PdPb2 in I4/mcm, tetragonal; r2SCAN meta-GGA; density of states within about 0.2 eV of the Fermi level: 0.481 states/eV per atom
SrNiCuSi in P63mc; revTPSS; density of states within about 0.2 eV of the Fermi level: 0.463 states/eV per atom